Simulation summary

crystal & symmetry & method & formation energy per atom [eV/atom] \\
\hline
ordered TiTe2.5Se0.5 & Pm & rVV10 & -0.5 \\